RuCl(CO)3(a) → Ru(CO)3(a) + Cl(a) on RuAl(110)-Al/Ru
functional: optB88-vdW//rev-vdW-DF2
remark: the same calculation in rev-vdW-DF2 missed its lab check
intrinsic activation energy of the surface step, from the adsorbed reactant: 0.24 eV

reaction Ru(CH2CHCHCH2)(PhEt)* → Ru(CH2CHCHCH2)* + PhEt* on Ru(0001) precovered with 1.3 PhEt per nm², 1.59 nm² cell, PhEt: ethylbenzene
functional: r2SCAN+rVV10//rev-vdW-DF2
remark: the same calculation in rev-vdW-DF2 missed its lab check on clean surfaces' barriers; an adsorbate's ring lies on the surface, and has nearly left its metal; an earlier saddle may be higher
intrinsic activation energy of the surface step, from the adsorbed reactant: 0.17 eV

reaction Rh(MeCp)(chd)* → Rh(cyclo[C(CH2)CHCHCHCH])(chd)* + H* on Rh(111) precovered with 10.2 H per nm², 1.57 nm² cell, chd: 1,3-cyclohexadiene
functional: RPBE//rev-vdW-DF2
remark: the reactant is unbound in this method, so this means little
intrinsic activation energy of the surface step, from the adsorbed reactant: 0.76 eV

reaction Mo(PhMe)2* → Mo(cyclo[C(CH2)CHCHCHCHCH])(PhMe)* + H* on Mo(110) precovered with 1.1 PhMe per nm², 1.75 nm² cell
functional: r2SCAN+rVV10//rev-vdW-DF2
remark: the same calculation in rev-vdW-DF2 missed its lab check on clean surfaces' barriers; the barrier may be far too high, as the path may not begin at the reactant's lowest pose
intrinsic activation energy of the surface step, from the adsorbed reactant: 0.43 eV
change in transition-state energy from the clean surface, with both energies relative to the gas: 0.40 eV

the reaction cyclo[CH2CH2CHCHCH2CHCHCH]* → cyclo[CCH2CH2CHCHCHCH2CH]* + H* on Ir(100)
functional: RPBE//rev-vdW-DF2
intrinsic activation energy of the surface step, from the adsorbed reactant: 0.77 eV

breakdown of surface-bound Al(CH3)2Cl to adsorbed Al(CH3)Cl and CH3 fragments on Al-terminated θ-CuAl2(001) precovered with 8.2 × 10¹⁴ Cl atoms/cm², 1.46 nm² cell
functional: r2SCAN+rVV10//rev-vdW-DF2
remark: the same calculation in rev-vdW-DF2 missed its lab check on clean surfaces' barriers; the surface itself rearranges; the layer rearranges into a higher form than its reference, and a lower one may exist; only an estimate, as no saddle converged
intrinsic activation energy of the surface step, from the adsorbed reactant: 1.77 eV
apparent activation energy relative to the gas-phase reactant: 1.35 eV